Task: estimate the r2SCAN + SOC result for AgGaSnTe₄ in I4̄, tetragonal (remark: The undoped crystal's own electrons and holes change the coefficient by 10 μV/K or more up to 10¹⁹ per cm³ at 900 K, and the second set's often at heavier doping and lower temperature too. Those values hang on the gap, and on giving electrons and holes the same relaxation time. r2SCAN usually makes a gap too narrow. HSE06 gives these bands a gap of 0.96 eV).
Answer: intrinsic carrier density at 300 K 5.1e+13 per cm³, intrinsic carrier density at 600 K 6.5e+16 per cm³ and intrinsic carrier density at 900 K 1.2e+18 per cm³

Q: What does HSE06 + SOC give for Zr2TeS3 in C2/m?
A: The intrinsic carrier density at 300 K is 1.9e+16 per cm³, the intrinsic carrier density at 600 K is 2.4e+18 per cm³ and the intrinsic carrier density at 900 K is 1.5e+19 per cm³.

Q: What does r2SCAN + SOC give for cubic perovskite CsYbF₃ (remark: The undoped crystal's own electrons and holes change the coefficient by 10 μV/K or more up to 10²¹ per cm³ at 300 K, up to 10²¹ at 600 K and up to 10²¹ at 900 K, and the second set's often at heavier doping and lower temperature too. Those values, of which some even have their sign reversed, hang on the gap, and on giving electrons and holes the same relaxation time. r2SCAN can close a real gap. HSE06 gives these bands a gap of 1.18 eV; The holes are so heavy that they may hop rather than move in bands, which the calculation assumes)?
A: The intrinsic carrier density at 300 K is 6.6e+20 per cm³, the intrinsic carrier density at 600 K is 9.2e+20 per cm³ and the intrinsic carrier density at 900 K is 1.2e+21 per cm³.

Task: estimate the r2SCAN + SOC result for SC16 GaAs in Pa-3 (remark: The undoped crystal's own electrons and holes change the coefficient by 10 μV/K or more up to 10¹⁹ per cm³ at 300 K, up to 10¹⁹ at 600 K and up to 10²⁰ at 900 K, and the second set's often at heavier doping and lower temperature too. Those values, of which some even have their sign reversed, hang on the gap, and on giving electrons and holes the same relaxation time. r2SCAN can close a real gap).
Answer: intrinsic carrier density at 300 K 1.3e+18 per cm³, intrinsic carrier density at 600 K 4.8e+18 per cm³ and intrinsic carrier density at 900 K 1.3e+19 per cm³

Task: estimate the HSE06 + SOC result for Ba₃SrCa₂Te₆ in C2/m, monoclinic.
Answer: intrinsic carrier density at 900 K 3.8e+14 per cm³

Q: What does r2SCAN + SOC give for CdSiP₂ chalcopyrite?
A: The intrinsic carrier density at 900 K is 2.8e+15 per cm³.

Q: What does HSE06 + SOC give for cobaltite (CoAsS)?
A: The intrinsic carrier density at 900 K is 8.4e+15 per cm³.

Q: What does HSE06 + SOC give for Ba3AsN in C2/m?
A: The intrinsic carrier density at 900 K is 4e+15 per cm³.

Task: estimate the HSE06 + SOC result for BiTeI in P3m1, trigonal.
Answer: intrinsic carrier density at 300 K 2e+15 per cm³, intrinsic carrier density at 600 K 3.5e+17 per cm³ and intrinsic carrier density at 900 K 2.9e+18 per cm³

Q: What does r2SCAN + SOC give for Ag₂InGaSe₄ in I4̄, tetragonal (remark: The undoped crystal's own electrons and holes change the coefficient by 10 μV/K or more up to 10¹⁸ per cm³ at 600 K and up to 10¹⁹ at 900 K, and the second set's often at heavier doping and lower temperature too. Those values, of which some even have their sign reversed, hang on the gap, and on giving electrons and holes the same relaxation time. r2SCAN usually makes a gap too narrow. HSE06 gives these bands a gap of 1.15 eV)?
A: The intrinsic carrier density at 600 K is 3.6e+16 per cm³ and the intrinsic carrier density at 900 K is 6e+17 per cm³.

Task: estimate the HSE06 + SOC result for BaCdGe in P6₃/mmc, hexagonal.
Answer: intrinsic carrier density at 300 K 5.5e+19 per cm³, intrinsic carrier density at 600 K 7.8e+19 per cm³ and intrinsic carrier density at 900 K 1.1e+20 per cm³

Task: estimate the HSE06 + SOC result for CdGa₄Sb₄Se in R3m, rhombohedral.
Answer: intrinsic carrier density at 300 K 9.7e+12 per cm³, intrinsic carrier density at 600 K 1.2e+16 per cm³ and intrinsic carrier density at 900 K 2.1e+17 per cm³